DFT results

[HSE06+D3] oxalonitrile [No. 61], external pressure of 2 GPa: longest C bond length in the first coordination shell = 1.152 Å, relative change in volume ΔV/V0 = -16.58 %
[r2SCAN] silver(I) dicyanamide [No. 62]: longest C bond length in the first coordination shell = 1.288 Å
[r2SCAN] ordered Ge₀.₅Si₄.₅C [No. 25], uniaxially strained by +2.4% along [100]: longest C bond length in the first coordination shell = 2.089 Å, average transverse strain = -0.552 %
[r2SCAN] Ge₅Si₂C [No. 35], external pressure of 16 GPa: longest C bond length in the first coordination shell = 2.025 Å, relative change in volume ΔV/V0 = -12.06 %